Simulation summary

Crystal & Space group & System & Theory & Remark & Result \\
\hline
zinc-blende SiGe & - & iron substitutional on silicon, ordered alloy, lowest-energy configuration for each charge state & HSE06 & the spin is unsure; not checked against measurements & ΔE$_{f}$ (q = 0) at a hydrostatic volume change ΔV/V$_{0}$ = -1.5% 26 meV; ΔE$_{f}$ (q = 0) at a hydrostatic volume change ΔV/V$_{0}$ = +1.5% -28 meV; E$_{f}$(ε) − E$_{f}$(0) for charge state q = 0, biaxial strain ε = -2% in the (001) plane, most favorable orientation -82 meV; E$_{f}$(ε) − E$_{f}$(0) for charge state q = 0, biaxial strain ε = +2% in the (001) plane, most favorable orientation -185 meV; E$_{form}$(ε = -1%) − E$_{form}$(ε = 0), uniaxial σ ∥ [110], q = 0, lowest-energy orientation -59 meV; E$_{form}$(ε = +1%) − E$_{form}$(ε = 0), uniaxial σ ∥ [110], q = 0, lowest-energy orientation -42 meV \\
diamond cubic silicon & - & sulfur–nitrogen complex ($\mathrm{S_{Si}}$–$\mathrm{N_{Si}}$), ground-state configuration in each charge state & HSE06 & - & ΔE$_{f}$ (q = 0) at a hydrostatic volume change ΔV/V$_{0}$ = -1.5% -214 meV; ΔE$_{f}$ (q = 0) at a hydrostatic volume change ΔV/V$_{0}$ = +1.5% 201 meV; E$_{form}$(ε = -1%) − E$_{form}$(ε = 0), uniaxial σ ∥ [110], q = 0, lowest-energy orientation -169 meV; E$_{form}$(ε = +1%) − E$_{form}$(ε = 0), uniaxial σ ∥ [110], q = 0, lowest-energy orientation 3 meV \\
4H-silicon carbide & No. 186 & gallium–carbon complex ($\mathrm{Ga_{Si}}$–$\mathrm{C_{Si}}$), ground-state configuration in each charge state & HSE06 & not checked against measurements & shift of the defect formation energy on -1.5% hydrostatic volume change, q = -1, Fermi level pinned at the valence band maximum -126 meV; shift of the defect formation energy on +1.5% hydrostatic volume change, q = -1, Fermi level pinned at the valence band maximum 120 meV; formation energy at -2% (001) biaxial strain relative to the unstrained crystal, charge state -1, Fermi level at the valence band maximum -425 meV; formation energy at +2% (001) biaxial strain relative to the unstrained crystal, charge state -1, Fermi level at the valence band maximum 190 meV; ΔE$_{form}$ (-1% strain, uniaxial stress ∥ [100], q = -1, E$_{F}$ at VBM, most stable orientation) -134 meV; ΔE$_{form}$ (+1% strain, uniaxial stress ∥ [100], q = -1, E$_{F}$ at VBM, most stable orientation) 20 meV \\
hafnium oxide (HfO$_{2}$) & No. 29 & vacancy–lanthanum complex ($\mathrm{V_{O}}$–$\mathrm{La_{Hf}}$), ground-state configuration in each charge state & HSE06 & not checked against measurements & shift of the defect formation energy on -1.5% hydrostatic volume change, q = -1, Fermi level pinned at the valence band maximum 207 meV; shift of the defect formation energy on +1.5% hydrostatic volume change, q = -1, Fermi level pinned at the valence band maximum -204 meV; formation energy at -2% (001) biaxial strain relative to the unstrained crystal, charge state -1, Fermi level at the valence band maximum 329 meV; formation energy at +2% (001) biaxial strain relative to the unstrained crystal, charge state -1, Fermi level at the valence band maximum -358 meV; strain-induced shift in formation energy for charge state q = -1 with E$_{F}$ at the valence band maximum, uniaxial stress along [100], ε = -1% 31 meV; strain-induced shift in formation energy for charge state q = -1 with E$_{F}$ at the valence band maximum, uniaxial stress along [100], ε = +1% -34 meV \\
cubic gallium phosphide & - & nickel substitutional on gallium, ground-state configuration in each charge state & HSE06 & not checked against measurements & shift of the defect formation energy on -1.5% hydrostatic volume change, q = -1, Fermi level pinned at the valence band maximum -35 meV; shift of the defect formation energy on +1.5% hydrostatic volume change, q = -1, Fermi level pinned at the valence band maximum 31 meV; E$_{f}$(ε) − E$_{f}$(0) for charge state q = -1 with E$_{F}$ at the VBM, biaxial strain ε = -2% in the (001) plane, most favorable orientation -172 meV; E$_{f}$(ε) − E$_{f}$(0) for charge state q = -1 with E$_{F}$ at the VBM, biaxial strain ε = +2% in the (001) plane, most favorable orientation -140 meV; ΔE$_{form}$ (-1% strain, uniaxial stress ∥ [110], q = -1, E$_{F}$ at VBM, most stable orientation) -89 meV; ΔE$_{form}$ (+1% strain, uniaxial stress ∥ [110], q = -1, E$_{F}$ at VBM, most stable orientation) -57 meV \\
hexagonal lanthanum oxide & No. 164 & zirconium–aluminum complex ($\mathrm{Zr_{La}}$–$\mathrm{Al_{La}}$), ground-state configuration in each charge state & HSE06 & not checked against measurements & shift of the defect formation energy on -1.5% hydrostatic volume change, q = +1, Fermi level pinned at the valence band maximum -104 meV; shift of the defect formation energy on +1.5% hydrostatic volume change, q = +1, Fermi level pinned at the valence band maximum 73 meV; formation energy at -2% (001) biaxial strain relative to the unstrained crystal, charge state +1, Fermi level at the valence band maximum -816 meV; formation energy at +2% (001) biaxial strain relative to the unstrained crystal, charge state +1, Fermi level at the valence band maximum 645 meV; ΔE$_{form}$ (-1% strain, uniaxial stress ∥ [100], q = +1, E$_{F}$ at VBM, most stable orientation) -42 meV; ΔE$_{form}$ (+1% strain, uniaxial stress ∥ [100], q = +1, E$_{F}$ at VBM, most stable orientation) 58 meV \\
Si2N2O & Cmc21 & vacancy of Si, in its lowest form at each charge & HSE06 & a doubtful state; the supercell may bias an open shell's anisotropy; not checked against measurements & shift of the defect formation energy on -1.5% hydrostatic volume change, q = +1, Fermi level pinned at the valence band maximum -146 meV; shift of the defect formation energy on +1.5% hydrostatic volume change, q = +1, Fermi level pinned at the valence band maximum 136 meV; formation energy at -2% (001) biaxial strain relative to the unstrained crystal, charge state +1, Fermi level at the valence band maximum -775 meV; formation energy at +2% (001) biaxial strain relative to the unstrained crystal, charge state +1, Fermi level at the valence band maximum 634 meV; strain-induced shift in formation energy for charge state q = +1 with E$_{F}$ at the valence band maximum, uniaxial stress along [100], ε = -1% -39 meV; strain-induced shift in formation energy for charge state q = +1 with E$_{F}$ at the valence band maximum, uniaxial stress along [100], ε = +1% 23 meV \\
alpha-quartz silica & No. 154 & oxygen–sulfur complex ($\mathrm{O_{i}}$–$\mathrm{S_{O}}$), ground-state configuration in each charge state & HSE06 & the supercell may bias an open shell's anisotropy; not checked against measurements & shift of the defect formation energy on -1.5% hydrostatic volume change, q = +1, Fermi level pinned at the valence band maximum 109 meV; shift of the defect formation energy on +1.5% hydrostatic volume change, q = +1, Fermi level pinned at the valence band maximum -99 meV; formation energy at -2% (001) biaxial strain relative to the unstrained crystal, charge state +1, Fermi level at the valence band maximum 280 meV; formation energy at +2% (001) biaxial strain relative to the unstrained crystal, charge state +1, Fermi level at the valence band maximum -237 meV; ΔE$_{form}$ (-1% strain, uniaxial stress ∥ [100], q = +1, E$_{F}$ at VBM, most stable orientation) 34 meV; ΔE$_{form}$ (+1% strain, uniaxial stress ∥ [100], q = +1, E$_{F}$ at VBM, most stable orientation) -105 meV \\
hafnon (hafnium silicate) & - & yttrium–yttrium complex ($\mathrm{Y_{Hf}}$–$\mathrm{Y_{Hf}}$), ground-state configuration in each charge state & HSE06 & the pair may not be bound; not checked against measurements & shift of the defect formation energy on -1.5% hydrostatic volume change, q = -2, Fermi level pinned at the valence band maximum 406 meV; shift of the defect formation energy on +1.5% hydrostatic volume change, q = -2, Fermi level pinned at the valence band maximum -407 meV; formation energy at -2% (001) biaxial strain relative to the unstrained crystal, charge state -2, Fermi level at the valence band maximum 732 meV; formation energy at +2% (001) biaxial strain relative to the unstrained crystal, charge state -2, Fermi level at the valence band maximum -688 meV; ΔE$_{form}$ (-1% strain, uniaxial stress ∥ [100], q = -2, E$_{F}$ at VBM, most stable orientation) 166 meV; ΔE$_{form}$ (+1% strain, uniaxial stress ∥ [100], q = -2, E$_{F}$ at VBM, most stable orientation) -169 meV \\
wurtzite zinc oxide & No. 186 & sulfur–sulfur complex ($\mathrm{S_{O}}$–$\mathrm{S_{O}}$), ground-state configuration in each charge state & HSE06 & not checked against measurements & shift of the defect formation energy on -1.5% hydrostatic volume change, q = +2, Fermi level pinned at the valence band maximum 400 meV; shift of the defect formation energy on +1.5% hydrostatic volume change, q = +2, Fermi level pinned at the valence band maximum -395 meV; formation energy at -2% (001) biaxial strain relative to the unstrained crystal, charge state +2, Fermi level at the valence band maximum 398 meV; formation energy at +2% (001) biaxial strain relative to the unstrained crystal, charge state +2, Fermi level at the valence band maximum -478 meV; ΔE$_{form}$ (-1% strain, uniaxial stress ∥ [100], q = +2, E$_{F}$ at VBM, most stable orientation) 15 meV; ΔE$_{form}$ (+1% strain, uniaxial stress ∥ [100], q = +2, E$_{F}$ at VBM, most stable orientation) -70 meV \\
bixbyite indium oxide & - & titanium–nitrogen complex ($\mathrm{Ti_{In}}$–$\mathrm{N_{O}}$), ground-state configuration in each charge state & HSE06 & the supercell may bias an open shell's anisotropy; not checked against measurements & shift of the defect formation energy on -1.5% hydrostatic volume change, q = +3, Fermi level pinned at the valence band maximum 56 meV; shift of the defect formation energy on +1.5% hydrostatic volume change, q = +3, Fermi level pinned at the valence band maximum -62 meV; E$_{f}$(ε) − E$_{f}$(0) for charge state q = +3 with E$_{F}$ at the VBM, biaxial strain ε = -2% in the (001) plane, most favorable orientation 24 meV; E$_{f}$(ε) − E$_{f}$(0) for charge state q = +3 with E$_{F}$ at the VBM, biaxial strain ε = +2% in the (001) plane, most favorable orientation -97 meV; ΔE$_{form}$ (-1% strain, uniaxial stress ∥ [110], q = +3, E$_{F}$ at VBM, most stable orientation) -8 meV; ΔE$_{form}$ (+1% strain, uniaxial stress ∥ [110], q = +3, E$_{F}$ at VBM, most stable orientation) -28 meV \\
tantalum (Ta) & No. 229 & substitutional sulfur impurity & PBEsol & this method missed its lab check & change in defect formation energy at -1.5% volumetric strain under hydrostatic deformation -42 meV; change in defect formation energy at +1.5% volumetric strain under hydrostatic deformation 22 meV; ΔE$_{form}$ (-1% strain, uniaxial stress ∥ [100], most stable orientation) -16 meV; ΔE$_{form}$ (+1% strain, uniaxial stress ∥ [100], most stable orientation) -8 meV \\
monoclinic gallium oxide & - & germanium–iron complex ($\mathrm{Ge_{Ga}}$–$\mathrm{Fe_{Ga}}$), ground-state configuration in each charge state & HSE06 & the supercell may bias an open shell's anisotropy; not checked against measurements & shift of the defect formation energy on -1.5% hydrostatic volume change, q = +1, Fermi level pinned at the valence band maximum 16 meV; shift of the defect formation energy on +1.5% hydrostatic volume change, q = +1, Fermi level pinned at the valence band maximum -17 meV; formation energy at -2% (001) biaxial strain relative to the unstrained crystal, charge state +1, Fermi level at the valence band maximum 33 meV; formation energy at +2% (001) biaxial strain relative to the unstrained crystal, charge state +1, Fermi level at the valence band maximum 56 meV; strain-induced shift in formation energy for charge state q = +1 with E$_{F}$ at the valence band maximum, uniaxial stress along [100], ε = -1% 9 meV; strain-induced shift in formation energy for charge state q = +1 with E$_{F}$ at the valence band maximum, uniaxial stress along [100], ε = +1% -8 meV \\
carbon (C) & No. 227 & oxygen–boron complex ($\mathrm{O_{C}}$–$\mathrm{B_{C}}$), ground-state configuration in each charge state & HSE06 & - & shift of the defect formation energy on -1.5% hydrostatic volume change, q = +1, Fermi level pinned at the valence band maximum 120 meV; shift of the defect formation energy on +1.5% hydrostatic volume change, q = +1, Fermi level pinned at the valence band maximum -121 meV; E$_{f}$(ε) − E$_{f}$(0) for charge state q = +1 with E$_{F}$ at the VBM, biaxial strain ε = -2% in the (001) plane, most favorable orientation 407 meV; E$_{f}$(ε) − E$_{f}$(0) for charge state q = +1 with E$_{F}$ at the VBM, biaxial strain ε = +2% in the (001) plane, most favorable orientation -49 meV; ΔE$_{form}$ (-1% strain, uniaxial stress ∥ [110], q = +1, E$_{F}$ at VBM, most stable orientation) 109 meV; ΔE$_{form}$ (+1% strain, uniaxial stress ∥ [110], q = +1, E$_{F}$ at VBM, most stable orientation) -20 meV \\
HfZrO4 & Pc & Al on Hf's site next to Ti on Hf's site, an ordered alloy, in its lowest form at each charge & HSE06 & the pair may not be bound; the supercell may bias an open shell's anisotropy; not checked against measurements & shift of the defect formation energy on -1.5% hydrostatic volume change, q = -3, Fermi level pinned at the valence band maximum 53 meV; shift of the defect formation energy on +1.5% hydrostatic volume change, q = -3, Fermi level pinned at the valence band maximum -58 meV; formation energy at -2% (001) biaxial strain relative to the unstrained crystal, charge state -3, Fermi level at the valence band maximum 6 meV; formation energy at +2% (001) biaxial strain relative to the unstrained crystal, charge state -3, Fermi level at the valence band maximum -153 meV; strain-induced shift in formation energy for charge state q = -3 with E$_{F}$ at the valence band maximum, uniaxial stress along [100], ε = -1% -22 meV; strain-induced shift in formation energy for charge state q = -3 with E$_{F}$ at the valence band maximum, uniaxial stress along [100], ε = +1% 0 meV \\
CuAu-I ordered GaInAs$_{2}$ & No. 115 & vacancy–tin complex ($\mathrm{V_{In}}$–$\mathrm{Sn_{In}}$), ordered alloy, lowest-energy configuration for each charge state & HSE06 & not checked against measurements & shift of the defect formation energy on -1.5% hydrostatic volume change, q = -1, Fermi level pinned at the valence band maximum -174 meV; shift of the defect formation energy on +1.5% hydrostatic volume change, q = -1, Fermi level pinned at the valence band maximum 151 meV; formation energy at -2% (001) biaxial strain relative to the unstrained crystal, charge state -1, Fermi level at the valence band maximum -466 meV; formation energy at -1% strain under uniaxial stress along [100] (tetragonal axes) relative to the unstrained crystal, charge state -1, energetically most favourable orientation, Fermi level at the valence band maximum -189 meV; formation energy at +1% strain under uniaxial stress along [100] (tetragonal axes) relative to the unstrained crystal, charge state -1, energetically most favourable orientation, Fermi level at the valence band maximum 18 meV \\